Within SevenNet-0 (machine-learned potential), rhombohedral Sn2Pb3S2Se3 (R3m) (remark: without LO-TO splitting) is found to have a highest zone-center phonon frequency of 194 cm⁻¹.
Within r2SCAN, tetragonal Pd8Te (I4/mmm) (+1% axial strain in the [001] direction) (remark: without LO-TO splitting) is found to have a highest zone-center phonon frequency of 184 cm⁻¹.
Within PBEsol, tetragonal InZnAgMn (P4mm) (-0.75% axial strain in the [110] direction) (remark: doubtful: it relaxed to a cell whose proportions differ from the given one's by over 8%; without LO-TO splitting) is found to have a highest zone-center phonon frequency of 218 cm⁻¹.
In2Al4P3Sb3 (P3m1) (-3% biaxial strain in the (11-20) plane, other dimensions held) was studied in MACE-MPA-0 (machine-learned potential) (remark: without LO-TO splitting), where its highest zone-center phonon frequency equals 445 cm⁻¹.